The (110) surface of CaO2 (C2/c) (ending in CaO over 2 O) was studied in DFT-r2SCAN, where its work function equals 4.65 eV.